At the WC level, Nb$_5$C$_2$N$_3$ in P-6m2, hexagonal shows an electronic density of states near the Fermi level (within about 0.2 eV) of 0.444 states/eV per atom.
At the MS0 level, RbKLiBi in P2$_1$/m, monoclinic shows a formation energy per atom of -0.44 eV per atom.
According to BLYP, scandium dioxide in C2/m, monoclinic (ε_[100] = +1.5%, uniaxial) has a lowest optical phonon frequency at Γ (imaginary shown as negative) of 184.6 cm^-1.
According to r²SCAN, Mo3Cr in Immm (+1% biaxial strain in the (001) plane) (remark: without LO-TO splitting) has a maximum zone-center phonon frequency (no LO-TO splitting) of 287 cm^-1.
At the r²SCAN level, InSbO$_2$ in R-3m, rhombohedral shows an average volume per atom of 16.0 Å³/atom.
According to PBEsol, ordered MgS$_{0.8}$Se$_{0.2}$ in R3m, rhombohedral has an elastic modulus C$_{13}$ of 37.54 GPa, an elastic modulus C$_{33}$ of 91.38 GPa, an elastic modulus C$_{44}$ of 14.78 GPa, a Poisson's ratio ν$_H$ in the Hill approximation of 0.358, a longitudinal wave velocity of the polycrystalline aggregate of 5.786 km s⁻¹ and a transverse sound velocity v$_t$ of the polycrystalline aggregate of 2.724 km s⁻¹.
At the LDA level, Hf6TeSe3 in Amm2 (on the lattice of Ti6TeSe3) shows an electronic density of states near the Fermi level (within about 0.2 eV) of 0.405 states/eV per atom.
According to r2SCAN+rVV10, SrPdH$_4$ in Immm, orthorhombic ([001]–[100] shear strain: +3%) has a calculated energy gap of 1.77 eV.
According to MS2, RbAgS in P-6m2, hexagonal has an electron band mass of 0.12 m_e.
At the r²SCAN level, Hf6NiGe2 in P-62m (+1% uniaxial strain along [0001]) shows a lowest optical phonon frequency at Γ (imaginary shown as negative) of 98.01 cm^-1.
At the SCAN+rVV10 level, LaTaN$_2$Te in P4mm, tetragonal shows a formation energy per atom of -1.39 eV per atom.
According to SevenNet-l3i5 (machine-learned potential), Ag$_2$GeTe$_3$ in Cm, monoclinic has an average volume per atom of 32.3 Å³/atom.
At the optPBE-vdW level, Bi$_3$InSe$_3$Te$_3$ in R3m, rhombohedral shows an average volume per atom of 32.6 Å³/atom.
According to HSE06, ZnGePAs in Cm has an average volume per atom of 21.7 Å³/atom.
At the r²SCAN level, AlSb$_3$S$_2$Se$_4$ in Cm, monoclinic shows a lowest optical phonon frequency at Γ (imaginary shown as negative) of -45.90 cm^-1.
At the PBEsol level, YAlIn$_2$N$_4$ in P-42m, tetragonal (remark: doubtful) shows a low-frequency dielectric constant of 12.1.
According to DSH, Rb2PbSe2O8 in R-3m has a calculated energy gap of 7.16 eV.
According to HSE06, TiSi2-type titanium digermanide (under biaxial strain of +1% in the (100) plane) has a lowest optical phonon frequency at Γ (imaginary shown as negative) of 96.47 cm^-1.
At the HISS level, NbTa$_2$Mo$_5$ in I4/mmm, tetragonal shows an electronic density of states near the Fermi level (within about 0.2 eV) of 0.417 states/eV per atom.
According to HISS+SOC, LaAu in Cmcm, orthorhombic (keeping the LaNi lattice) has a calculated energy gap of 0.00 eV.
At the PET-OMAD-S+D3(BJ) (machine-learned potential) level, CsCu2VS4 in Ama2 shows an average volume per atom of 21.2 Å³/atom.
At the r²SCAN level, In3AlAs4 in R3m (+0.8% uniaxial strain along [11-20]) (remark: without LO-TO splitting) shows a maximum zone-center phonon frequency (no LO-TO splitting) of 357 cm^-1.
At the r²SCAN level, full-Heusler VMn$_2$Si (under 7.5 GPa pressure) shows an electronic density of states near the Fermi level (within about 0.2 eV) of 0.737 states/eV per atom and a Fermi velocity averaged over the Fermi surface of 2.713 10⁵ m/s.
According to PBEsol, InGaBAlSb4 in Pm has a bulk modulus of 55 GPa.